Calculated properties

| Crystal | Space group | Case | Theory | Remark | Result |
|---|---|---|---|---|---|
| O vacancy near the interface of a-SiO2 on ML MoS2 | - | 6.5 Å into the amorphous SiO2 from interface 2, at a site bonded to 2 Si, Fermi level at the VBM of monolayer MoS2, against O2 molecules | HISS | one site in one model; not checked against measurements | formation energy, charge state 0 5.59 eV |
| F-terminated monoclinic HfO2(001) (7.6 bridging F/nm²) | - | Cl atom (bonded to B, and to Hf of the surface) of intact adsorbed BCl3, coverage 0.95 per nm² | r2SCAN on r2SCAN+rVV10 geometries | one of several forms of this termination; the surface is metastable, as it has a lower form; partly dissociated, with a bond stretched by over 18% | ground-state QTAIM charge of Cl -0.61 e; Cl Bader charge (core-hole state, incl. hole charge) 0.07 e; adsorbate Bader electron gain in the core-hole state (overstates charge transfer) 0.20 |
| N-adsorbed NiAl(110) (θ = 17.3 N/nm², initially adsorbate-free surface) | - | 0.92 nm² cell | r2SCAN+rVV10 | a rebuilt layer, which a real surface needn't reach; r2SCAN+rVV10's magnetism here may be an artefact | Q_Bader (mean, before modification) of surface Ni that ends up bonded to 1 added N -1.76 e; mean interatomic distance, prior to modification, along the Ni–Al back bonds that stay intact, for surface Ni binding 1 added N 2.463 Å |
| nickel monosilicide | Pnma, #62 | vacancy-assisted Ir migration, on Ni's site, paired with a vacancy of Ni, axes b < a < c | r2SCAN | - | QTAIM charge of Ir in the ground-state configuration -1.93 e; Ir magnetic moment in the lowest-energy configuration 0 Bohr magnetons; defect-induced volume change upon relaxation, lowest-energy state 1.6 Å^3; closest Ir-Si contact in the lowest-energy structure 2.34 Å; closest Ir-Ni contact in the lowest-energy structure 2.66 Å |
| the aqueous cleavage of the Si-Si bond of Si(SiH3)F2-SiH3 (a cluster model of silicon) by OH⁻ | - | 2 further explicit waters, etchant at 1 mol/L, associative path | r2SCAN-D4/SMD//B3LYP-D4 | this method missed its lab check; the change with temperature is unreliable | log₁₀(k_TST/s⁻¹) per bond (80 °C, [etchant] = 1 M) 6.6 |
| Ge4SeS3 | P-1, #2 | Mo_i defect, an ordered alloy, with the pure elements as reservoirs | rev-vdW-DF2 with HSE06 band edges | a lower state may be missing; not checked against measurements | formation energy with the Fermi level at midgap 2.43 eV; defect charge state q (E_F at midgap) 0.00 e |
| gas-phase reaction ZrCl3(NHiPr) → ZrCl3(NH2) + propene | - | - | ωB97M-V//PBE0-D3(BJ) | not checked against measurements | reaction Gibbs free energy at 298 K and 1 bar 20 kJ/mol; reaction Gibbs free energy at 500 K and 1 bar -21 kJ/mol |
| MFM capacitor at V = 0 (film: Pca21 Hf0.5Zr0.5O2 (001), both electrodes: TiN (111) with Ti termination) | - | 8 cation planes thick, ordered alloy, rock-salt TiN strained to fit the film, abrupt single-domain model, polarization counted from cubic fluorite, with Ti in place of all the outermost cations at its top interface | RPBE on r2SCAN+rVV10 geometries | not checked against measurements; sensitive to spin; electrons in the film probably pin an interface's barrier | interface-averaged electron Schottky barrier in the up-polarized state minus that in the down-polarized state -0.08 eV |
| wurtzite ZnO containing 16.7 at.% cobalt relative to total cations | - | stress-free, one quasi-random Zn40Co8O48 cell | r2SCAN | not checked against measurements | unit-cell edge length a 3.236 Å; c-axis lattice constant 5.212 Å |
| reaction Al(CH3CH(CH2)CH3)2(iPr-amd)* → Al(CH3CH(CH2)CH3)(iPr-amd)* + CH3CH(CH2)CH3* on Al/Cu-terminated η2-CuAl(001) (axes b < c < a) | - | iPr-amd: N,N'-diisopropylacetamidinate | RPBE//rev-vdW-DF2 | the reactant is unbound in this method, so this means little | reaction barrier measured from the adsorbed reactant 0.13 eV |
| bare Pt(111) | - | Cl atom (in Cl2Si; bonded to Si; one of 2 alike) of reacted SiH2Cl2 (split into Cl2Si (on Pt) and 2 × H (on Pt)), coverage 0.94 per nm² | r2SCAN ΔSCF on r2SCAN+rVV10 geometries | its lab check passed, but had no case like this; other products may be lower | binding energy of the Cl 2p3/2 photoemission line (zero at the Fermi level, calibrated using one measured line) 198.73 eV |
| hydroxylated α-cristobalite SiO2(101) with 4.9 single silanols per nm² | - | reaction O-Co(iPr-amd)* + H2 → O-CoH* + HiPr-amd (co-reactant's ligand exchange; following O-H* + Co(iPr-amd)2 → O-Co(iPr-amd)* + HiPr-amd; the grafted Co is bonded to one O and one OH of the surface; iPr-amd = N,N'-diisopropylacetamidinato), 1.63 nm² cell | RPBE//r2SCAN+rVV10 | r2SCAN+rVV10 missed its lab check on barriers; the reference surface isn't in its lowest form; the reference surface relaxed to a lower form | forward reaction barrier from the adsorbed state 0.60 eV; E_TS relative to separated reactants 0.66 eV; reverse activation barrier measured from the adsorbed final state 0.56 eV; overall barrier height, largest energy difference between any state and a later, higher one, counting desorption 0.66 eV |
| moly disilicide | I4/mmm, #139 | vacancy-assisted Fe migration, on Mo's site, paired with a vacancy of Mo, rich limits set by the pure elements or spontaneous vacancies, ignoring other compounds | r2SCAN | this method missed its lab check; may not be converged with the cell's size; an upper bound; diffusion in real samples may be far faster | activation energy of diffusion with equilibrium vacancies, Mo-rich 10.22 eV; activation energy of diffusion with equilibrium vacancies, Si-rich 8.81 eV |
| reactant complex of the gas-phase abstraction Ti(CH3)2Cp2 + H → Ti(CH2)(CH3)Cp2 + H2 | - | doublet | PBE0-D3(BJ)//ωB97X-D3(BJ) | not checked against measurements | ΔH_298 with respect to the isolated reactants -1.7 kJ/mol |
| H on O's site in a stack of amorphous HfO2 and amorphous SiO2 between TiN(001) electrodes with 1.7 more O per nm² | - | 2.1 Å from the electrode's outer plane at interface 2 (with the amorphous SiO2), at a site bonded to 1 Si + 1 Ti, 8.6×10¹³ per cm² | HSE06 | one site in one model; only its sign was checked against measurements | electron barrier shift (positive for an increase in effective work function) -0.17 eV |
| a-InGaZnO4 functionalized with OH at 6.9 groups/nm² | - | surface O atom (bonded to Ga, and to Hf of the adsorbate; 0.5 Å below the adsorbate-free surface's top heavy atom) beside the adsorbed product of the step O-Hf(NMe2)3* + H2O → O-Hf(NMe2)2(OH)* + HNMe2 (earlier: Hf(NMe2)4 binds at O-H and loses NMe2 as HNMe2), coverage 0.86 per nm² | r2SCAN ΔSCF on r2SCAN+rVV10 geometries | its lab check passed, but had no case like this; one small patch, and a learned potential made the glass; the surface is metastable, as it has a lower form; the product may have lower forms | O 1s binding energy (referenced to the vacuum level of the adsorbate-free surface, calibrated to one measured line) 535.09 eV; O 1s core-level shift with respect to the substrate line 0.54 eV; initial-state component of the O 1s binding energy shift with respect to the substrate line 0.11 eV; O 1s final-state shift vs. the substrate line 0.43 eV |